Relaxed structures from a DFT study of the etch step (*Si)2(*SiH)Si(NH2) + HF(g) + HF(g) → (*Si)(*SiH)SiF(NH2) + *SiH + HF(g) (HF breaking the Si-Si back bond, with a second HF as the proton's relay) on Si(100)-(2×1), with one NH2 and one H on each dimer, and every NH2 on the same side of the row

They can include metastable forms, forms that only their symmetry keeps from distorting, and reference structures, such as a clean host or a free molecule. Many lattices were held, and may come from another functional. Learned potentials proposed many of the starting structures, and made any amorphous part.

A slab (2 F, 30 H, 4 N and 56 Si atoms), relaxed in r2SCAN+rVV10 with the first 32 atoms held:
92
Lattice="10.8715 0 0 0 10.8715 0 0 0 25" pbc="T T F"
H 0.806 0.806 6.005
H 6.239 0.804 6
H 1.912 1.912 6.005
H 7.35 1.914 6
H 3.524 3.524 6.005
H 8.957 3.522 6
H 4.63 4.63 6.005
H 10.068 4.632 6
H 0.804 6.239 6
H 6.242 6.242 6.005
H 7.348 7.348 6.005
H 1.914 7.35 6
H 3.522 8.957 6
H 8.959 8.959 6.005
H 4.632 10.068 6
H 10.066 10.066 6.005
Si 0 0 6.928
Si 5.436 0 6.928
Si 2.718 2.718 6.928
Si 8.154 2.718 6.928
Si 0 5.436 6.928
Si 5.436 5.436 6.928
Si 2.718 8.154 6.928
Si 8.154 8.154 6.928
Si 4.077 1.359 8.287
Si 9.513 1.359 8.287
Si 1.359 4.077 8.287
Si 6.795 4.077 8.287
Si 4.077 6.795 8.287
Si 9.513 6.795 8.287
Si 1.359 9.513 8.287
Si 6.795 9.513 8.287
Si 8.13 0.029 9.638
Si 5.45 2.714 9.647
Si 10.854 2.736 9.634
Si 8.144 5.427 9.632
Si 2.701 5.46 9.647
Si 0.042 8.126 9.637
Si 2.751 10.826 9.649
Si 5.411 8.17 9.652
Si 1.372 1.349 10.902
Si 4.081 4.1 10.948
Si 9.531 9.515 10.886
Si 9.476 4.075 11.021
Si 6.772 6.79 10.951
Si 6.789 1.376 11.067
Si 1.371 6.788 11.093
Si 4.074 9.475 11.117
Si 2.714 2.717 12.223
Si 8.179 8.167 12.197
Si 0.028 10.851 12.213
Si 5.435 5.428 12.326
Si 10.801 5.435 12.397
Si 5.436 0.018 12.457
Si 8.172 2.723 12.457
Si 2.735 8.092 12.57
Si 1.298 3.965 13.602
Si 6.943 9.517 13.648
Si 9.625 1.294 13.671
Si 3.996 1.438 13.714
Si 9.447 6.883 13.693
Si 1.309 9.594 13.734
Si 6.794 4.154 13.761
Si 4.232 6.72 13.908
H 2.227 4.931 14.238
Si 2.203 0.538 14.94
Si 6.046 7.801 14.927
Si 10.377 8.669 14.917
Si 8.71 10.407 14.93
Si 0.461 2.236 14.975
Si 5.095 3.076 14.992
Si 7.682 6.007 14.961
Si 4.05 5.093 15.693
H 2.595 0.155 16.334
H 5.646 2.478 16.255
H 8.119 5.669 16.347
H 10.713 8.297 16.328
F 2.576 4.987 16.434
N 10.684 2.639 16.517
N 5.585 8.362 16.536
H 4.659 8.775 16.59
N 8.385 10.865 16.58
H 7.618 0.615 16.801
H 10 1.978 16.872
N 5.123 5.515 16.945
H 6.24 9.02 16.947
H 5.326 6.474 17.22
H 0.439 2.932 17.26
H 8.565 10.218 17.334
H 5.578 4.816 17.512
H 2.312 4.086 17.775
F 2.085 3.433 18.411

A slab (2 F, 30 H, 4 N and 56 Si atoms), relaxed in r2SCAN+rVV10 with the first 32 atoms held:
92
Lattice="10.8715 0 0 0 10.8715 0 0 0 25" pbc="T T F"
H 0.806 0.806 6.005
H 6.239 0.804 6
H 1.912 1.912 6.005
H 7.35 1.914 6
H 3.524 3.524 6.005
H 8.957 3.522 6
H 4.63 4.63 6.005
H 10.068 4.632 6
H 0.804 6.239 6
H 6.242 6.242 6.005
H 7.348 7.348 6.005
H 1.914 7.35 6
H 3.522 8.957 6
H 8.959 8.959 6.005
H 4.632 10.068 6
H 10.066 10.066 6.005
Si 0 0 6.928
Si 5.436 0 6.928
Si 2.718 2.718 6.928
Si 8.154 2.718 6.928
Si 0 5.436 6.928
Si 5.436 5.436 6.928
Si 2.718 8.154 6.928
Si 8.154 8.154 6.928
Si 4.077 1.359 8.287
Si 9.513 1.359 8.287
Si 1.359 4.077 8.287
Si 6.795 4.077 8.287
Si 4.077 6.795 8.287
Si 9.513 6.795 8.287
Si 1.359 9.513 8.287
Si 6.795 9.513 8.287
Si 8.133 0.021 9.641
Si 5.46 2.699 9.641
Si 10.848 2.741 9.645
Si 8.175 5.41 9.64
Si 2.696 5.459 9.641
Si 0.027 8.131 9.641
Si 5.412 8.177 9.645
Si 2.735 10.849 9.64
Si 1.352 1.351 10.92
Si 4.078 4.079 10.918
Si 6.795 6.79 10.916
Si 9.522 9.517 10.915
Si 6.799 1.363 11.074
Si 9.508 4.077 11.082
Si 1.363 6.794 11.08
Si 4.067 9.513 11.079
Si 2.726 2.705 12.222
Si 5.433 5.438 12.243
Si 8.185 8.129 12.216
Si 10.868 0 12.253
Si 5.433 0.006 12.461
Si 8.161 2.706 12.485
Si 0.006 5.432 12.474
Si 2.712 8.157 12.49
Si 4.002 1.426 13.724
Si 1.431 3.984 13.694
Si 6.72 4.14 13.719
Si 4.15 6.735 13.742
Si 9.467 6.864 13.735
Si 6.887 9.441 13.659
Si 1.281 9.583 13.742
Si 9.593 1.292 13.754
Si 2.215 0.497 14.945
Si 4.915 3.233 14.936
Si 3.192 4.938 14.926
Si 7.671 5.925 14.914
Si 6.001 7.65 14.894
Si 8.637 10.35 14.944
Si 0.535 2.223 14.981
Si 10.359 8.663 14.96
F 0.081 5.57 16.246
H 2.596 0.142 16.344
H 5.282 2.867 16.343
H 7.983 5.591 16.338
H 1.094 5.564 16.376
H 10.705 8.339 16.374
N 2.573 5.457 16.514
N 0.301 2.739 16.615
N 5.663 8.195 16.575
N 8.062 10.608 16.589
H 7.515 0.577 16.739
H 4.193 8.311 16.742
H 10.78 3.667 16.751
H 2.877 6.393 16.804
F 3.182 8.221 16.819
H 6.208 9.032 16.793
H 10.839 2.08 17.304
H 2.703 4.792 17.269
H 5.927 7.496 17.266
H 8.758 10.541 17.322

A slab (2 F, 30 H, 4 N and 56 Si atoms), relaxed in r2SCAN+rVV10 with the first 32 atoms held:
92
Lattice="10.8715 0 0 0 10.8715 0 0 0 25" pbc="T T F"
H 0.806 0.806 6.005
H 6.239 0.804 6
H 1.912 1.912 6.005
H 7.35 1.914 6
H 3.524 3.524 6.005
H 8.957 3.522 6
H 4.63 4.63 6.005
H 10.068 4.632 6
H 0.804 6.239 6
H 6.242 6.242 6.005
H 7.348 7.348 6.005
H 1.914 7.35 6
H 3.522 8.957 6
H 8.959 8.959 6.005
H 4.632 10.068 6
H 10.066 10.066 6.005
Si 0 0 6.928
Si 5.436 0 6.928
Si 2.718 2.718 6.928
Si 8.154 2.718 6.928
Si 0 5.436 6.928
Si 5.436 5.436 6.928
Si 2.718 8.154 6.928
Si 8.154 8.154 6.928
Si 4.077 1.359 8.287
Si 9.513 1.359 8.287
Si 1.359 4.077 8.287
Si 6.795 4.077 8.287
Si 4.077 6.795 8.287
Si 9.513 6.795 8.287
Si 1.359 9.513 8.287
Si 6.795 9.513 8.287
Si 8.128 0.024 9.641
Si 5.454 2.696 9.643
Si 10.849 2.742 9.643
Si 8.179 5.414 9.642
Si 2.695 5.455 9.643
Si 0.023 8.128 9.641
Si 5.415 8.177 9.641
Si 2.74 10.853 9.642
Si 1.362 1.366 10.92
Si 4.073 4.073 10.924
Si 6.798 6.797 10.915
Si 9.507 9.507 10.91
Si 6.793 1.362 11.079
Si 9.515 4.079 11.082
Si 1.355 6.787 11.079
Si 4.078 9.515 11.074
Si 5.443 5.433 12.226
Si 8.161 8.147 12.238
Si 10.87 10.867 12.216
Si 2.712 2.723 12.255
Si 8.154 2.719 12.475
Si 0.01 5.422 12.489
Si 2.73 8.141 12.46
Si 5.441 10.866 12.479
Si 9.585 1.277 13.705
Si 4.023 1.437 13.732
Si 6.725 4.151 13.721
Si 4.169 6.728 13.709
Si 9.446 6.859 13.725
Si 6.879 9.441 13.722
Si 1.276 9.556 13.687
Si 1.442 4.008 13.764
Si 2.181 0.505 14.861
Si 4.935 3.237 14.948
Si 7.64 5.947 14.936
Si 10.355 8.668 14.923
Si 0.469 2.207 14.971
Si 3.252 4.968 14.977
Si 5.944 7.673 14.964
Si 8.643 10.393 14.961
H 2.493 0.012 16.268
H 5.321 2.868 16.343
H 8.013 5.567 16.335
H 10.759 8.305 16.319
N 8.141 0.065 16.524
N 10.826 2.423 16.619
N 3.027 5.502 16.614
N 5.623 8.182 16.597
H 5.211 9.099 16.721
H 10.008 3.005 16.76
H 2.422 6.301 16.759
H 8.82 0.601 17.053
H 7.665 10.272 17.122
H 3.443 0.57 17.151
H 5.147 7.513 17.192
H 0.667 2.673 17.296
H 2.835 4.793 17.313
F 3.948 0.921 17.884
H 3.13 2.261 18.224
F 2.526 2.987 18.293

A slab (1 F, 29 H, 4 N and 56 Si atoms), relaxed in r2SCAN+rVV10 with the first 32 atoms held:
90
Lattice="10.8715 0 0 0 10.8715 0 0 0 25" pbc="T T F"
H 0.806 0.806 6.005
H 6.239 0.804 6
H 1.912 1.912 6.005
H 7.35 1.914 6
H 3.524 3.524 6.005
H 8.957 3.522 6
H 4.63 4.63 6.005
H 10.068 4.632 6
H 0.804 6.239 6
H 6.242 6.242 6.005
H 7.348 7.348 6.005
H 1.914 7.35 6
H 3.522 8.957 6
H 8.959 8.959 6.005
H 4.632 10.068 6
H 10.066 10.066 6.005
Si 0 0 6.928
Si 5.436 0 6.928
Si 2.718 2.718 6.928
Si 8.154 2.718 6.928
Si 0 5.436 6.928
Si 5.436 5.436 6.928
Si 2.718 8.154 6.928
Si 8.154 8.154 6.928
Si 4.077 1.359 8.287
Si 9.513 1.359 8.287
Si 1.359 4.077 8.287
Si 6.795 4.077 8.287
Si 4.077 6.795 8.287
Si 9.513 6.795 8.287
Si 1.359 9.513 8.287
Si 6.795 9.513 8.287
Si 2.728 0.014 9.63
Si 8.125 0.023 9.639
Si 5.44 2.698 9.645
Si 2.691 5.453 9.647
Si 0.023 8.111 9.638
Si 5.42 8.171 9.632
Si 10.856 2.744 9.653
Si 8.202 5.405 9.652
Si 4.048 4.062 10.94
Si 6.805 6.782 10.905
Si 9.504 9.491 10.891
Si 1.369 1.388 10.953
Si 4.083 9.554 11.012
Si 6.783 1.365 11.07
Si 9.559 4.086 11.12
Si 1.36 6.782 11.094
Si 5.433 5.424 12.207
Si 8.162 8.131 12.229
Si 10.864 10.844 12.188
Si 2.719 2.73 12.339
Si 2.718 8.23 12.378
Si 8.14 2.728 12.454
Si 5.435 10.849 12.458
Si 0.068 5.419 12.588
Si 9.531 1.227 13.63
Si 4.181 6.847 13.563
Si 4.005 1.361 13.749
Si 6.707 4.152 13.714
Si 9.431 6.854 13.743
Si 6.862 9.414 13.706
Si 1.272 9.575 13.686
Si 1.456 3.942 13.952
H 3.2 5.949 14.221
Si 2.158 0.468 14.948
Si 0.369 2.105 14.941
Si 7.609 5.947 14.939
Si 10.355 8.66 14.923
Si 8.645 10.36 14.929
Si 5.079 3.042 14.994
Si 5.906 7.665 14.953
Si 3.111 4.149 15.737
H 5.694 2.472 16.243
H 2.506 0.026 16.332
H 7.971 5.564 16.341
H 10.74 8.318 16.327
F 3.394 5.587 16.438
N 8.354 0.036 16.568
N 10.68 2.465 16.569
N 5.539 8.168 16.576
H 7.681 0.792 16.652
H 10.201 3.353 16.671
H 5.122 9.086 16.672
H 10.083 1.732 16.95
N 2.623 3.09 16.977
H 5.006 7.507 17.13
H 1.653 2.858 17.192
H 8.097 10.181 17.227
H 3.283 2.755 17.663

A slab (1 F, 29 H, 4 N and 56 Si atoms), relaxed in r2SCAN+rVV10 with the first 32 atoms held:
90
Lattice="10.8715 0 0 0 10.8715 0 0 0 25" pbc="T T F"
H 0.806 0.806 6.005
H 6.239 0.804 6
H 1.912 1.912 6.005
H 7.35 1.914 6
H 3.524 3.524 6.005
H 8.957 3.522 6
H 4.63 4.63 6.005
H 10.068 4.632 6
H 0.804 6.239 6
H 6.242 6.242 6.005
H 7.348 7.348 6.005
H 1.914 7.35 6
H 3.522 8.957 6
H 8.959 8.959 6.005
H 4.632 10.068 6
H 10.066 10.066 6.005
Si 0 0 6.928
Si 5.436 0 6.928
Si 2.718 2.718 6.928
Si 8.154 2.718 6.928
Si 0 5.436 6.928
Si 5.436 5.436 6.928
Si 2.718 8.154 6.928
Si 8.154 8.154 6.928
Si 4.077 1.359 8.287
Si 9.513 1.359 8.287
Si 1.359 4.077 8.287
Si 6.795 4.077 8.287
Si 4.077 6.795 8.287
Si 9.513 6.795 8.287
Si 1.359 9.513 8.287
Si 6.795 9.513 8.287
Si 8.131 0.029 9.64
Si 5.456 2.712 9.644
Si 10.854 2.735 9.632
Si 8.138 5.429 9.632
Si 2.701 5.461 9.646
Si 0.04 8.13 9.638
Si 5.411 8.169 9.653
Si 2.752 10.822 9.65
Si 1.372 1.346 10.9
Si 4.09 4.103 10.939
Si 9.531 9.518 10.893
Si 9.47 4.072 11.013
Si 6.767 6.789 10.958
Si 6.789 1.373 11.071
Si 1.37 6.794 11.09
Si 4.074 9.47 11.12
Si 2.73 2.714 12.205
Si 8.176 8.167 12.201
Si 0.026 10.859 12.223
Si 5.427 5.429 12.337
Si 10.792 5.439 12.379
Si 5.435 0.013 12.46
Si 8.173 2.723 12.461
Si 2.738 8.085 12.578
Si 1.312 3.98 13.555
Si 9.623 1.302 13.691
Si 4.001 1.441 13.711
Si 9.444 6.878 13.693
Si 6.941 9.512 13.656
Si 1.31 9.593 13.735
Si 6.792 4.152 13.76
Si 4.211 6.697 13.936
H 2.217 4.954 14.21
Si 2.199 0.547 14.931
Si 0.485 2.278 14.944
Si 6.036 7.791 14.929
Si 10.378 8.662 14.914
Si 8.716 10.402 14.938
Si 5.103 3.075 14.993
Si 7.678 6.002 14.962
Si 4 5.05 15.725
H 5.659 2.46 16.248
H 2.587 0.178 16.331
H 8.115 5.664 16.349
H 10.717 8.289 16.324
F 2.553 4.814 16.428
N 10.798 2.838 16.476
N 5.588 8.363 16.54
H 4.658 8.766 16.597
N 8.425 10.848 16.598
H 7.71 0.654 16.826
H 6.238 9.034 16.934
H 0.537 3.436 17.018
N 5.07 5.527 16.963
H 10.296 2.184 17.062
H 5.28 6.494 17.202
H 8.527 10.159 17.33
H 5.462 4.852 17.602

A slab (2 F, 30 H, 4 N and 56 Si atoms), relaxed in r2SCAN+rVV10 with the first 32 atoms held:
92
Lattice="10.8715 0 0 0 10.8715 0 0 0 25" pbc="T T F"
H 0.806 0.806 6.005
H 6.239 0.804 6
H 1.912 1.912 6.005
H 7.35 1.914 6
H 3.524 3.524 6.005
H 8.957 3.522 6
H 4.63 4.63 6.005
H 10.068 4.632 6
H 0.804 6.239 6
H 6.242 6.242 6.005
H 7.348 7.348 6.005
H 1.914 7.35 6
H 3.522 8.957 6
H 8.959 8.959 6.005
H 4.632 10.068 6
H 10.066 10.066 6.005
Si 0 0 6.928
Si 5.436 0 6.928
Si 2.718 2.718 6.928
Si 8.154 2.718 6.928
Si 0 5.436 6.928
Si 5.436 5.436 6.928
Si 2.718 8.154 6.928
Si 8.154 8.154 6.928
Si 4.077 1.359 8.287
Si 9.513 1.359 8.287
Si 1.359 4.077 8.287
Si 6.795 4.077 8.287
Si 4.077 6.795 8.287
Si 9.513 6.795 8.287
Si 1.359 9.513 8.287
Si 6.795 9.513 8.287
Si 8.134 0.018 9.646
Si 5.464 2.688 9.638
Si 10.852 2.742 9.639
Si 8.179 5.417 9.64
Si 2.692 5.461 9.643
Si 0.012 8.139 9.65
Si 5.412 8.175 9.64
Si 2.741 10.846 9.64
Si 1.352 1.35 10.911
Si 4.08 4.07 10.903
Si 6.805 6.806 10.914
Si 9.504 9.515 10.944
Si 6.796 1.351 11.08
Si 9.526 4.088 11.073
Si 1.355 6.803 11.081
Si 4.068 9.501 11.076
Si 2.726 2.703 12.213
Si 5.451 5.425 12.206
Si 0.01 -0.001 12.253
Si 8.141 8.154 12.27
Si 8.183 2.712 12.451
Si 0.002 5.454 12.49
Si 2.701 8.158 12.492
Si 5.441 10.838 12.468
Si 9.605 1.315 13.726
Si 3.993 1.383 13.687
Si 1.438 3.993 13.7
Si 6.767 4.15 13.679
Si 4.163 6.717 13.687
Si 9.444 6.879 13.759
Si 6.844 9.433 13.773
Si 1.276 9.583 13.765
Si 4.998 3.154 14.842
Si 3.319 4.844 14.818
Si 7.651 5.93 14.945
Si 2.205 0.51 14.956
Si 0.526 2.254 14.983
Si 5.906 7.599 14.986
Si 10.319 8.704 14.96
Si 8.651 10.419 14.952
H 2.615 0.164 16.35
H 5.303 2.847 16.28
H 8.002 5.525 16.341
F 2.342 7.959 16.299
H 1.589 7.283 16.445
H 10.577 8.431 16.399
N 8.417 0.04 16.61
N 0.278 2.871 16.586
N 3.029 5.167 16.621
F 0.804 6.22 16.617
N 5.266 7.745 16.603
H 0.013 3.848 16.672
H 2.002 5.574 16.728
H 4.34 8.162 16.675
H 7.728 0.756 16.802
H 3.699 5.863 16.966
H 10.63 2.302 17.242
H 3.112 4.316 17.172
H 5.87 8.092 17.337
H 8.366 10.189 17.316

A slab (2 F, 30 H, 4 N and 56 Si atoms), relaxed in r2SCAN+rVV10 with the first 32 atoms held:
92
Lattice="10.8715 0 0 0 10.8715 0 0 0 25" pbc="T T F"
H 0.806 0.806 6.005
H 6.239 0.804 6
H 1.912 1.912 6.005
H 7.35 1.914 6
H 3.524 3.524 6.005
H 8.957 3.522 6
H 4.63 4.63 6.005
H 10.068 4.632 6
H 0.804 6.239 6
H 6.242 6.242 6.005
H 7.348 7.348 6.005
H 1.914 7.35 6
H 3.522 8.957 6
H 8.959 8.959 6.005
H 4.632 10.068 6
H 10.066 10.066 6.005
Si 0 0 6.928
Si 5.436 0 6.928
Si 2.718 2.718 6.928
Si 8.154 2.718 6.928
Si 0 5.436 6.928
Si 5.436 5.436 6.928
Si 2.718 8.154 6.928
Si 8.154 8.154 6.928
Si 4.077 1.359 8.287
Si 9.513 1.359 8.287
Si 1.359 4.077 8.287
Si 6.795 4.077 8.287
Si 4.077 6.795 8.287
Si 9.513 6.795 8.287
Si 1.359 9.513 8.287
Si 6.795 9.513 8.287
Si 8.131 0.022 9.641
Si 5.457 2.696 9.641
Si 10.848 2.743 9.642
Si 8.174 5.417 9.642
Si 2.695 5.458 9.642
Si 0.022 8.129 9.641
Si 5.414 8.177 9.644
Si 2.743 10.847 9.639
Si 1.362 1.357 10.909
Si 4.078 4.078 10.918
Si 6.798 6.8 10.924
Si 9.507 9.505 10.915
Si 6.792 1.358 11.077
Si 9.513 4.084 11.078
Si 1.357 6.791 11.08
Si 4.076 9.513 11.081
Si 2.725 2.708 12.229
Si 5.44 5.436 12.236
Si 0.006 10.861 12.216
Si 8.163 8.147 12.25
Si 8.152 2.722 12.466
Si 0 5.437 12.487
Si 2.718 8.148 12.476
Si 5.443 10.864 12.48
Si 9.586 1.283 13.688
Si 4.011 1.426 13.722
Si 1.437 3.995 13.712
Si 6.724 4.149 13.721
Si 4.164 6.736 13.727
Si 9.452 6.868 13.75
Si 6.88 9.446 13.735
Si 1.281 9.578 13.713
Si 2.214 0.491 14.923
Si 0.508 2.194 14.912
Si 4.932 3.223 14.937
Si 3.227 4.935 14.919
Si 7.655 5.932 14.943
Si 5.969 7.654 14.976
Si 10.365 8.671 14.952
Si 8.679 10.395 14.96
H 2.565 0.117 16.327
H 5.305 2.863 16.34
F 0.164 5.513 16.294
H 8 5.556 16.349
H 1.175 5.564 16.425
H 10.743 8.341 16.358
N 2.656 5.423 16.538
N 8.411 0.078 16.597
N 0.141 2.642 16.596
N 5.7 8.105 16.633
H 7.766 0.856 16.691
H 10.635 3.589 16.67
H 3.114 6.244 16.918
H 5.073 8.862 16.867
H 10.387 1.983 17.056
H 2.722 4.647 17.207
H 1.452 2.733 17.284
H 8.141 10.233 17.262
H 5.715 7.403 17.359
F 2.398 2.861 17.651

A slab (28 H, 4 N and 56 Si atoms), relaxed in r2SCAN+rVV10 with the first 32 atoms held:
88
Lattice="10.8715 0 0 0 10.8715 0 0 0 25" pbc="T T F"
H 0.806 0.806 6.005
H 6.239 0.804 6
H 1.912 1.912 6.005
H 7.35 1.914 6
H 3.524 3.524 6.005
H 8.957 3.522 6
H 4.63 4.63 6.005
H 10.068 4.632 6
H 0.804 6.239 6
H 6.242 6.242 6.005
H 7.348 7.348 6.005
H 1.914 7.35 6
H 3.522 8.957 6
H 8.959 8.959 6.005
H 4.632 10.068 6
H 10.066 10.066 6.005
Si 0 0 6.928
Si 5.436 0 6.928
Si 2.718 2.718 6.928
Si 8.154 2.718 6.928
Si 0 5.436 6.928
Si 5.436 5.436 6.928
Si 2.718 8.154 6.928
Si 8.154 8.154 6.928
Si 4.077 1.359 8.287
Si 9.513 1.359 8.287
Si 1.359 4.077 8.287
Si 6.795 4.077 8.287
Si 4.077 6.795 8.287
Si 9.513 6.795 8.287
Si 1.359 9.513 8.287
Si 6.795 9.513 8.287
Si 8.131 0.023 9.642
Si 5.459 2.697 9.642
Si 10.849 2.741 9.641
Si 8.172 5.415 9.642
Si 2.696 5.459 9.643
Si 0.024 8.132 9.642
Si 5.412 8.177 9.643
Si 2.741 10.845 9.64
Si 1.358 1.353 10.912
Si 4.08 4.08 10.918
Si 6.79 6.794 10.922
Si 9.514 9.512 10.916
Si 6.794 1.358 11.079
Si 9.509 4.077 11.074
Si 1.364 6.8 11.081
Si 4.074 9.509 11.082
Si 2.729 2.702 12.219
Si 5.432 5.439 12.249
Si 8.159 8.149 12.23
Si 0.004 10.868 12.235
Si 8.159 2.713 12.475
Si 0.002 5.434 12.466
Si 2.725 8.149 12.493
Si 5.44 10.862 12.474
Si 9.6 1.293 13.723
Si 4.012 1.427 13.719
Si 1.441 3.997 13.686
Si 6.724 4.14 13.72
Si 9.452 6.869 13.719
Si 6.885 9.445 13.716
Si 1.286 9.585 13.728
Si 4.159 6.728 13.758
Si 2.209 0.515 14.932
Si 4.918 3.235 14.925
Si 7.659 5.933 14.924
Si 10.361 8.664 14.941
Si 0.52 2.241 14.954
Si 3.182 4.941 14.952
Si 5.98 7.662 14.969
Si 8.669 10.389 14.96
H 2.582 0.147 16.336
H 5.295 2.853 16.325
H 8.032 5.562 16.328
H 10.731 8.289 16.34
N 2.558 5.382 16.507
N 8.348 0.011 16.602
N 0.221 2.787 16.589
N 5.751 8.15 16.631
H 7.863 0.894 16.711
H 10.502 3.608 16.666
H 5.077 8.882 16.818
H 2.027 4.67 16.997
H 3.134 5.907 17.149
H 10.745 2.08 17.229
H 7.89 10.186 17.181
H 5.67 7.423 17.331

A slab (2 F, 30 H, 4 N and 56 Si atoms), relaxed in r2SCAN+rVV10 with the first 32 atoms held:
92
Lattice="10.8715 0 0 0 10.8715 0 0 0 25" pbc="T T F"
H 0.806 0.806 6.005
H 6.239 0.804 6
H 1.912 1.912 6.005
H 7.35 1.914 6
H 3.524 3.524 6.005
H 8.957 3.522 6
H 4.63 4.63 6.005
H 10.068 4.632 6
H 0.804 6.239 6
H 6.242 6.242 6.005
H 7.348 7.348 6.005
H 1.914 7.35 6
H 3.522 8.957 6
H 8.959 8.959 6.005
H 4.632 10.068 6
H 10.066 10.066 6.005
Si 0 0 6.928
Si 5.436 0 6.928
Si 2.718 2.718 6.928
Si 8.154 2.718 6.928
Si 0 5.436 6.928
Si 5.436 5.436 6.928
Si 2.718 8.154 6.928
Si 8.154 8.154 6.928
Si 4.077 1.359 8.287
Si 9.513 1.359 8.287
Si 1.359 4.077 8.287
Si 6.795 4.077 8.287
Si 4.077 6.795 8.287
Si 9.513 6.795 8.287
Si 1.359 9.513 8.287
Si 6.795 9.513 8.287
Si 8.132 0.026 9.642
Si 5.459 2.705 9.64
Si 10.848 2.738 9.645
Si 8.172 5.407 9.642
Si 2.696 5.46 9.643
Si 0.031 8.133 9.638
Si 5.411 8.175 9.643
Si 2.735 10.844 9.642
Si 1.351 1.348 10.92
Si 4.082 4.086 10.922
Si 6.782 6.782 10.917
Si 9.531 9.524 10.909
Si 6.799 1.374 11.074
Si 9.506 4.071 11.082
Si 1.364 6.801 11.081
Si 4.067 9.504 11.079
Si 2.735 2.697 12.21
Si 8.188 8.129 12.187
Si 5.416 5.451 12.27
Si 0 10.87 12.265
Si 5.429 0.011 12.445
Si 8.154 2.716 12.5
Si 0.006 5.428 12.463
Si 2.718 8.15 12.501
Si 6.899 9.449 13.617
Si 4.004 1.421 13.72
Si 1.442 3.982 13.668
Si 6.709 4.151 13.739
Si 9.452 6.86 13.713
Si 1.297 9.586 13.749
Si 9.578 1.284 13.768
Si 4.103 6.706 13.794
Si 5.981 7.67 14.827
Si 2.204 0.521 14.944
Si 4.919 3.214 14.948
Si 7.659 5.947 14.937
Si 10.374 8.644 14.94
Si 8.642 10.316 14.945
Si 0.499 2.256 14.958
Si 3.163 4.872 15.003
H 2.595 0.17 16.342
H 5.303 2.811 16.337
H 8.001 5.637 16.357
H 10.696 8.276 16.352
H 4.889 9.063 16.423
N 0.062 2.895 16.505
F 2.828 8.153 16.546
N 5.654 8.387 16.503
N 2.542 5.038 16.613
N 8.063 10.495 16.603
H 1.734 5.654 16.662
H 7.475 0.43 16.785
H 6.481 8.892 16.847
H 0.792 3.436 16.963
H 10.455 2.307 17.172
H 3.365 7.566 17.178
H 5.236 7.656 17.212
H 3.222 5.404 17.283
H 8.774 10.45 17.325
F 4.274 6.865 17.878

A slab (2 F, 30 H, 4 N and 56 Si atoms), relaxed in r2SCAN+rVV10 with the first 32 atoms held:
92
Lattice="10.8715 0 0 0 10.8715 0 0 0 25" pbc="T T F"
H 0.806 0.806 6.005
H 6.239 0.804 6
H 1.912 1.912 6.005
H 7.35 1.914 6
H 3.524 3.524 6.005
H 8.957 3.522 6
H 4.63 4.63 6.005
H 10.068 4.632 6
H 0.804 6.239 6
H 6.242 6.242 6.005
H 7.348 7.348 6.005
H 1.914 7.35 6
H 3.522 8.957 6
H 8.959 8.959 6.005
H 4.632 10.068 6
H 10.066 10.066 6.005
Si 0 0 6.928
Si 5.436 0 6.928
Si 2.718 2.718 6.928
Si 8.154 2.718 6.928
Si 0 5.436 6.928
Si 5.436 5.436 6.928
Si 2.718 8.154 6.928
Si 8.154 8.154 6.928
Si 4.077 1.359 8.287
Si 9.513 1.359 8.287
Si 1.359 4.077 8.287
Si 6.795 4.077 8.287
Si 4.077 6.795 8.287
Si 9.513 6.795 8.287
Si 1.359 9.513 8.287
Si 6.795 9.513 8.287
Si 8.133 0.022 9.643
Si 5.462 2.694 9.639
Si 10.848 2.739 9.643
Si 8.177 5.41 9.639
Si 2.695 5.461 9.642
Si 0.022 8.135 9.642
Si 5.412 8.176 9.642
Si 2.737 10.848 9.642
Si 1.35 1.351 10.921
Si 4.08 4.075 10.91
Si 6.796 6.791 10.911
Si 9.519 9.52 10.923
Si 6.799 1.361 11.08
Si 9.509 4.073 11.08
Si 1.363 6.803 11.078
Si 4.069 9.508 11.079
Si 2.725 2.707 12.217
Si 5.443 5.427 12.23
Si 8.163 8.144 12.222
Si 0.002 10.868 12.262
Si 8.165 2.705 12.489
Si 0.002 5.439 12.463
Si 2.716 8.155 12.494
Si 5.432 10.869 12.464
Si 4.003 1.426 13.713
Si 1.434 4.002 13.688
Si 6.727 4.142 13.72
Si 4.161 6.717 13.719
Si 9.444 6.864 13.718
Si 6.872 9.438 13.693
Si 9.59 1.285 13.762
Si 1.291 9.585 13.757
Si 4.931 3.213 14.926
Si 3.225 4.919 14.914
Si 7.656 5.934 14.931
Si 5.961 7.648 14.921
Si 10.361 8.653 14.949
Si 2.218 0.514 14.952
Si 0.536 2.239 14.963
Si 8.636 10.343 14.968
H 5.285 2.835 16.328
H 8.031 5.577 16.333
F 2.958 8.277 16.325
H 2.589 0.193 16.361
H 10.706 8.277 16.355
N 5.445 8.157 16.547
H 3.974 8.332 16.457
N 0.31 2.789 16.61
N 2.858 5.388 16.591
N 8.088 10.596 16.613
H 2.514 6.35 16.658
H 7.477 0.517 16.773
H 10.454 3.478 16.765
H 5.994 8.935 16.907
H 2.207 4.754 17.05
H 5.496 7.373 17.207
H 0.248 2.079 17.329
H 4.181 5.454 17.279
H 8.788 10.567 17.344
F 5.129 5.565 17.633
